DFT results

Q: What does r2SCAN meta-GGA give for a Se atom occupying an O lattice site (Se(O)) in monoclinic hafnia (charge state +2, at the O site coordinated by 3 Hf at 2.04–2.14 Å) (remark: such values missed their lab check, which had only other elements; the frozen core may make Hf's shifts 10 to 20% too large)?
A: The initial-state Hf 4f binding-energy shift from the perfect crystal (one atom 2.4 Å from the defect's centre, the lower in value of 2 sorts there) is 0.45 eV, the initial-state Hf 4f binding-energy shift from the perfect crystal (one atom 2.4 Å from the defect's centre, the higher in value of 2 sorts there) is 0.56 eV, the initial-state Hf 4f binding-energy shift from the perfect crystal (one atom 2.8 Å from the defect's centre) is 0.62 eV and the initial-state Hf 4f binding-energy shift from the perfect crystal (one atom 3.2 Å from the defect's centre) is 0.53 eV.